Crystal & Symmetry & Case & Functional & Remark & Result \\
\hline
Sc2VO4(AsO4) & I-4m2 & neutral As vacancy, As-rich & r2SCAN & - & formation energy E_f 8.77 eV \\
Y₂TeSe₂ & Immm, #71 & nitrogen-for-tellurium substitution, growth conditions most conducive to defect formation & r²SCAN+rVV10 with HSE06 band edges & further charges may be stable & E_form at the VBM (q = 0) 3.65 eV; E_form at the VBM (q = -1) 3.96 eV \\
ZnSO₄(112) surface & Cmcm, #63 & O termination above O and O, from the bulk band edges & HSE06 & - & EA 3.25 eV \\
SrZn2Sb2 & P-3m1 & Sb vacancy, in the growth that favours it most & r²SCAN+rVV10 with HSE06 band edges & further charges may be stable & E_form at the VBM (q = +1) 1.89 eV; E_form at the VBM (q = 0) 2.26 eV \\
Au₂InSn(010) surface & Pmmn, #59 & InSn termination above 2 Au and, on the other side, 2 Au termination above InSn & r2SCAN & - & average surface formation energy 1.02 J m⁻²; average of the principal surface stresses (mean of both faces, tension positive) 0.4 N/m \\
monoclinic MnSO₃·3H₂O(010) surface & - & O (out of O₂H) termination above H, H, OH (out of O₂H) and S & r²SCAN+U+rVV10 & - & calculated surface gap 4.13 eV \\
Ba₂Ir₂InSn₃(100) surface & Cm, #8 & half a plane of Ba termination above Ba and 2 Sn & r2SCAN & - & WF 2.06 eV \\
Y₆Co₂Ga(100) surface & Immm, #71 & Y termination above Y and Y₂Co₂Ga & r2SCAN & - & WF 2.94 eV \\